Simulation summary

InAl2PAs2 (space group I-4m2) by mBJ → mh* (harmonic average over directions) 0.304 m₀
LiTlZrF6 (space group P312) by DFT-PBEsol → mh* (harmonic average over directions) 1.358 m₀, Hill-averaged shear modulus GH 10.67 GPa, Young's modulus E in the Hill approximation 28.28 GPa, C11 47.16 GPa, C12 22.97 GPa
NiC2N2SeS (space group Cm, no. 8) by BEEF-vdW (remark: doubtful) → mh* (harmonic average over directions) 0.875 m₀
Ba2MgO2I2 (space group I4/mmm, no. 139) by DFT (r2SCAN) → mh* (harmonic average over directions) 0.835 m₀
ZnTa2O6 (zinc tantalate) (space group Imm2, no. 44) by AM05 → mh* (harmonic average over directions) 1.562 m₀
GaAlSb2 (space group Pmc21, no. 26) by DFT (r2SCAN) → mh* (harmonic average over directions) 0.161 m₀
Cd3Zn2S3Se2 (space group R3m, no. 160) by DFT (r2SCAN) → mh* (harmonic average over directions) 0.327 m₀
BaCdO2 (space group R-3m) by DFT-PBEsol → mh* (harmonic average over directions) 0.890 m₀, Hill-averaged shear modulus GH 16.24 GPa, Young's modulus E in the Hill approximation 46.24 GPa, C11 131.6 GPa, C12 101.2 GPa
O3-NaScO2 (space group R-3m, no. 166) by DFT-PBEsol → mh* (harmonic average over directions) 0.965 m₀, Hill-averaged shear modulus GH 75.35 GPa, Young's modulus E in the Hill approximation 184.3 GPa, C11 276.0 GPa, C12 70.00 GPa
AlB4N5 (space group R3m) by GFN1-xTB (tight binding) → mh* (harmonic average over directions) 2.795 m₀
RbKBaSrBr6 (space group R3, no. 146) by DFT (LDA) (remark: doubtful: it relaxed to a cell whose proportions differ from the given one's by over 8%) → mh* (harmonic average over directions) 1.006 m₀
GaAl5N6 (space group P31m) by DFT-PBEsol → mh* (harmonic average over directions) 0.680 m₀, Hill-averaged shear modulus GH 117.5 GPa, Young's modulus E in the Hill approximation 294.8 GPa, C11 374.2 GPa, C12 135.4 GPa
Ag2InAlS2Se2 (space group P1, no. 1) by DFT (r2SCAN) → mh* (harmonic average over directions) 0.505 m₀
MgAg2SiTe4 (space group I-4) by AM05 → mh* (harmonic average over directions) 0.266 m₀
CaZnP (space group C2/m, no. 12) by DFT (r2SCAN) (remark: doubtful: two programs disagree under PBEsol) → mh* (harmonic average over directions) 0.879 m₀
CaZnW2O8 (space group I-4, no. 82) by HISS (remark: doubtful) → mh* (harmonic average over directions) 1.782 m₀
Sr3Y2Ag2O5Se2 (space group I4/mmm, no. 139) by DFT (r2SCAN) → mh* (harmonic average over directions) 0.881 m₀
LiYSeTe (space group P3m1, no. 156) by MVS → mh* (harmonic average over directions) 0.426 m₀
RbSnSb (space group R3m, no. 160) by MVS → mh* (harmonic average over directions) 0.359 m₀
Bi4SSeTe4 (space group Cm) by r2SCAN+D3(BJ) → mh* (harmonic average over directions) 0.296 m₀, max. Γ phonon freq. (computed cell) 202.9 cm-1
MgBeGeSiAs4 (space group I-4, no. 82) by WC → mh* (harmonic average over directions) 0.206 m₀
Sc2In2YN5 (space group R3m, no. 160) by DFT (LDA) → mh* (harmonic average over directions) 0.401 m₀
Cs2BaCl2Br2 (space group I4/mmm) by DFT (r2SCAN) (remark: doubtful) → mh* (harmonic average over directions) 3.612 m₀
YLuNi2Sb2 (space group P-4m2, no. 115), SL with (m, n) = (1, 1) by DFT-PBEsol (remark: doubtful: the gap is so narrow that the bands may be inverted) → mh* (harmonic average over directions) 0.247 m₀